Simulation summary

Calculations on Ti₂ZnN in Cmcm with r2SCAN meta-GGA yield a net magnetic moment of 0.0 μB/atom.

With r2SCAN meta-GGA, we obtain for La₂O in P4/mmm a capacity for Li down to 0.05 V of 0 mAh/g.

With r2SCAN+rVV10, we obtain for a (0001)-oriented surface of sulphotsumoite (Bi₃Te₂S) a work function of 4.5 eV.

With r2SCAN+rVV10, we obtain for NaAg₄F₅ in I4/m a formation energy of -1.5 eV/atom.

With r2SCAN meta-GGA, we obtain for Fe4AlSn in F-43m a formation energy of 0.1 eV/atom.

With HSE06 hybrid DFT, we obtain for Ag₂SiS₃ in P2₁/c a calculated least direct gap of 2.71 eV and a calculated band gap with spin-orbit coupling of 2.51 eV.

Calculations on Ba₂AgO₃ in Immm with r2SCAN meta-GGA yield a volume of 18 Å³/atom.

Calculations on α-Sr3(PO4)2 in R-3m with HSE06 hybrid DFT yield a calculated band gap of 7.4 eV.